Calculated properties

Task: estimate the r²SCAN+U result for usovite-type Ba$_{2}$CaCoV$_{2}$F$_{14}$.
Answer: MFP above which phonons contribute half of κ$_{L}$ at 300 K from the Boltzmann transport equation with r²SCAN+U 10.9 nm and 4-phonon to total scattering rate ratio τ$_{4ph}$⁻¹/τ$_{tot}$⁻¹ for heat-carrying modes (phonon BTE, r2SCAN+U, 300 K) 11.9 %

Task: estimate the r²SCAN+U result for CrZr$_{2}$O$_{6}$ in P-1.
Answer: MFP above which phonons contribute half of κ$_{L}$ at 300 K from the Boltzmann transport equation with r²SCAN+U 18.9 nm and 4-phonon to total scattering rate ratio τ$_{4ph}$⁻¹/τ$_{tot}$⁻¹ for heat-carrying modes (phonon BTE, r2SCAN+U, 300 K) 2.5 %

Task: estimate the r²SCAN+U result for alpha-Li$_{4}$Zn(PO$_{4}$)$_{2}$.
Answer: MFP above which phonons contribute half of κ$_{L}$ at 300 K from the Boltzmann transport equation with r²SCAN+U 86.1 nm and 4-phonon to total scattering rate ratio τ$_{4ph}$⁻¹/τ$_{tot}$⁻¹ for heat-carrying modes (phonon BTE, r2SCAN+U, 300 K) 9.0 %

Q: What does r²SCAN+U give for Ni$_{2}$MnTi$_{3}$(PO$_{4}$)$_{6}$ in R3?
A: The MFP above which phonons contribute half of κ$_{L}$ at 300 K from the Boltzmann transport equation with r²SCAN+U is 38.9 nm and the 4-phonon to total scattering rate ratio τ$_{4ph}$⁻¹/τ$_{tot}$⁻¹ for heat-carrying modes (phonon BTE, r2SCAN+U, 300 K) is 13.1 %.

Q: What does r²SCAN+U give for Ba$_{2}$GdCu$_{3}$O$_{6}$ in P4/mmm?
A: The MFP above which phonons contribute half of κ$_{L}$ at 300 K from the Boltzmann transport equation with r²SCAN+U is 13.9 nm and the 4-phonon to total scattering rate ratio τ$_{4ph}$⁻¹/τ$_{tot}$⁻¹ for heat-carrying modes (phonon BTE, r2SCAN+U, 300 K) is 8.9 %.

Task: estimate the r²SCAN+U result for CuMg$_{2}$V$_{2}$O$_{8}$ in P2$_{1}$/c.
Answer: MFP above which phonons contribute half of κ$_{L}$ at 300 K from the Boltzmann transport equation with r²SCAN+U 56.2 nm, 4-phonon to total scattering rate ratio τ$_{4ph}$⁻¹/τ$_{tot}$⁻¹ for heat-carrying modes (phonon BTE, r2SCAN+U, 300 K) 7.0 % and increase in κ$_{L}$ for isotopically pure versus natural material at 300 K in r2SCAN+U 0.5 %

Task: estimate the r²SCAN+U result for VSiO$_{3}$ in C2/c.
Answer: MFP above which phonons contribute half of κ$_{L}$ at 300 K from the Boltzmann transport equation with r²SCAN+U 84.7 nm and 4-phonon to total scattering rate ratio τ$_{4ph}$⁻¹/τ$_{tot}$⁻¹ for heat-carrying modes (phonon BTE, r2SCAN+U, 300 K) 3.0 %

Task: estimate the r²SCAN+U result for Li$_{2}$Cr(CO$_{3}$)(PO$_{4}$) in P2$_{1}$.
Answer: MFP above which phonons contribute half of κ$_{L}$ at 300 K from the Boltzmann transport equation with r²SCAN+U 20.8 nm and 4-phonon to total scattering rate ratio τ$_{4ph}$⁻¹/τ$_{tot}$⁻¹ for heat-carrying modes (phonon BTE, r2SCAN+U, 300 K) 16.2 %

Task: estimate the r²SCAN+U result for BaCuO2(O2) in P-1.
Answer: MFP above which phonons contribute half of κ$_{L}$ at 300 K from the Boltzmann transport equation with r²SCAN+U 23.7 nm and 4-phonon to total scattering rate ratio τ$_{4ph}$⁻¹/τ$_{tot}$⁻¹ for heat-carrying modes (phonon BTE, r2SCAN+U, 300 K) 11.3 %

Task: estimate the r²SCAN+U result for Ca$_{2}$Mn$_{3}$O$_{8}$ in C2/m.
Answer: MFP above which phonons contribute half of κ$_{L}$ at 300 K from the Boltzmann transport equation with r²SCAN+U 65.3 nm, 4-phonon to total scattering rate ratio τ$_{4ph}$⁻¹/τ$_{tot}$⁻¹ for heat-carrying modes (phonon BTE, r2SCAN+U, 300 K) 2.6 % and increase in κ$_{L}$ for isotopically pure versus natural material at 300 K in r2SCAN+U 0.79 %

Q: What does r²SCAN+U give for SrCuF$_{4}$ in I4/mcm?
A: The MFP above which phonons contribute half of κ$_{L}$ at 300 K from the Boltzmann transport equation with r²SCAN+U is 19.2 nm and the 4-phonon to total scattering rate ratio τ$_{4ph}$⁻¹/τ$_{tot}$⁻¹ for heat-carrying modes (phonon BTE, r2SCAN+U, 300 K) is 15.7 %.

Q: What does r²SCAN+U give for SrCaCu(PO$_{4}$)$_{2}$ in P-1?
A: The MFP above which phonons contribute half of κ$_{L}$ at 300 K from the Boltzmann transport equation with r²SCAN+U is 20.4 nm and the 4-phonon to total scattering rate ratio τ$_{4ph}$⁻¹/τ$_{tot}$⁻¹ for heat-carrying modes (phonon BTE, r2SCAN+U, 300 K) is 8.0 %.

Q: What does r²SCAN+U give for barium nickel fluoride in Cmc2$_{1}$?
A: The MFP above which phonons contribute half of κ$_{L}$ at 300 K from the Boltzmann transport equation with r²SCAN+U is 21.6 nm and the 4-phonon to total scattering rate ratio τ$_{4ph}$⁻¹/τ$_{tot}$⁻¹ for heat-carrying modes (phonon BTE, r2SCAN+U, 300 K) is 17.7 %.

Q: What does r²SCAN+U give for Li$_{2}$NiMn$_{3}$O$_{8}$ in R-3m?
A: The MFP above which phonons contribute half of κ$_{L}$ at 300 K from the Boltzmann transport equation with r²SCAN+U is 124.9 nm, the 4-phonon to total scattering rate ratio τ$_{4ph}$⁻¹/τ$_{tot}$⁻¹ for heat-carrying modes (phonon BTE, r2SCAN+U, 300 K) is 3.0 % and the proportion of r2SCAN+U κ$_{lat}$ remaining with grain-boundary scattering in 50 nm grains at 300 K is 35.6 %.

Task: estimate the r²SCAN+U result for NiAsO$_{3}$ in P1.
Answer: MFP above which phonons contribute half of κ$_{L}$ at 300 K from the Boltzmann transport equation with r²SCAN+U 40.9 nm, 4-phonon to total scattering rate ratio τ$_{4ph}$⁻¹/τ$_{tot}$⁻¹ for heat-carrying modes (phonon BTE, r2SCAN+U, 300 K) 5.1 % and proportion of r2SCAN+U κ$_{lat}$ remaining with grain-boundary scattering in 50 nm grains at 300 K 54 %

Q: What does r²SCAN+U give for nickel selenate in Cmcm?
A: The MFP above which phonons contribute half of κ$_{L}$ at 300 K from the Boltzmann transport equation with r²SCAN+U is 38.4 nm, the 4-phonon to total scattering rate ratio τ$_{4ph}$⁻¹/τ$_{tot}$⁻¹ for heat-carrying modes (phonon BTE, r2SCAN+U, 300 K) is 4.2 % and the increase in κ$_{L}$ for isotopically pure versus natural material at 300 K in r2SCAN+U is 1.6 %.